Simulation summary

According to DFT-HSE06, oxygen vacancy with incorporated chlorine near the interface between amorphous HfO2 and the amorphous In2O3 beneath it (depth in a-In2O3 = 2.4 Å, relative to interface 1) (remark: one site in one model; shallow levels aren't counted; includes a wider rearrangement of the stack) has a stable charge with the Fermi level at the VBM of amorphous In2O3 of 3 e and a stable charge with the Fermi level at the CBM of amorphous In2O3 of 1 e.